First-principles data

With HSE06, we obtain for substitutional iron (FeSi) in Si (charge 0, spin 2, about Cs symmetry, nucleus: Si with 3 Si at 2.34 to 2.36 Å and 1 Fe at 2.44 Å, 2.44 Å from the atom with the most spin) an integrated spin magnetization in the atom's Voronoi volume of -0.105 electrons, an atomic s spin population ρs (PAW sphere) of -0.007 electrons, a net p-electron spin within the atom's projector augmented-wave sphere of -0.064 electrons and an atomic d spin population ρd (PAW sphere) of 0.005 electrons.